Computed values

monoclinic ordered Mg0.5Hg0.25Zn0.25S [Cm, #8], (010) plane strained biaxially by -1.5% / PBEsol+D3(BJ) / volume: 21.4 Å³/atom
FeSi5 [I4/mcm], -1% biaxial strain in the (001) plane / r2SCAN+rVV10 / volume: 12.7 Å³/atom
orthorhombic In5AlP3Sb3 [Amm2, #38], uniaxial strain ε = +1.6% along [010] / HSE06 hybrid DFT / volume: 24.2 Å³/atom
triclinic Pb4H6Cl10Si4 [P-1, #2] / r2SCAN+D3(BJ) / volume: 25.6 Å³/atom
tetragonal Zr2RuPt3Si4 [P-4m2, #115], 5 GPa / r2SCAN meta-GGA / volume: 15.6 Å³/atom
monoclinic Nb6Si2BC [C2/m, #12] / r2SCAN meta-GGA / volume: 14.6 Å³/atom
orthorhombic Hf5Co [Cmmm, #65] / PET-OMat-S (machine-learned potential) / volume: 20.1 Å³/atom
tetragonal Sc3IrRhPb [I4/mmm, #139] / DFT (PBEsol) / volume: 18.9 Å³/atom
tetragonal Sc2Ag2Cu2InSn [P-4m2, #115] / DFT (PBEsol) / volume: 17.3 Å³/atom
rhombohedral Sr3CoVO6 [R-3c, #167] / PBE+U / volume: 13.8 Å³/atom
Ti4AuHgC2 [P-6m2] / DFT (PBEsol) / volume: 13.9 Å³/atom
Si5Ge6C [P3m1], +0.75% uniaxial strain along [0001] / GFN1-xTB (tight binding) / volume: 21.6 Å³/atom
orthorhombic Co2NiPtAl4 [Pmm2, #25] / HISS (remark: doubtful) / volume: 12.5 Å³/atom
orthorhombic ordered Ta3Te1.5S0.5 [Amm2, #38], 2 GPa / rev-vdW-DF2 / volume: 20.9 Å³/atom
triclinic C16H10ZnN4O2 [P-1, #2] / HSE06+D3(BJ) (remark: doubtful: the cell isn't fully relaxed) / volume: 9.9 Å³/atom
tetragonal Sn2TiO4 [P42/mbc, #135] / PET-OMAD-S (machine-learned potential) / volume: 15.1 Å³/atom